DFT results

An O atom (bonded to 3 Ga; 2.58 Å from the defect) at an O vacancy (charge 0; the missing O was bonded to 3 Ga; nearest metals Ga at 1.5 Å, Ga at 1.6 Å, Ga at 2.8 Å, Ga at 3.1 Å and Ga at 3.7 Å) in amorphous ternary oxide containing gallium and zinc in a mole ratio of 5 to 1 was studied in HSE06 on r2SCAN geometries (remark: such values missed their lab check; a learned potential made the glass), where its NQCC C_Q for ¹⁷O equals 5.87 MHz.
An O atom (of a hydroxyl; neighbours Ga at 1.91 Å (which has 4 O), Ga at 2.03 Å (5 O); H at 1.005 Å; 1.0 Å from the defect) at interstitial H (charge -1; as a hydroxyl; nearest metals Ga at 2.5 Å, Ga at 2.5 Å, Ga at 2.6 Å, Ga at 2.6 Å and Ga at 2.9 Å) in amorphous In-Ga oxide (In:Ga = 1:5) was studied in HSE06 on r2SCAN geometries (remark: such values missed their lab check; a learned potential made the glass; metals trap two of the electrons, and in HSE06 such forms are almost never as stable as charge +1; includes a lasting rearrangement of the glass), where its NQCC C_Q for ¹⁷O equals 5.82 MHz and its electric field gradient asymmetry parameter equals 0.30.